CF3CO* on Ir(111) by rev-vdW-DF2 → minimum adsorbate–surface O–Ir distance 2.16 Å, minimum adsorbate–surface C–Ir distance 1.96 Å, d_O–C of the adsorbed species 1.26 Å, C–C bond length in the adsorbate 1.55 Å, longest C-F bond length in the adsorbate 1.35 Å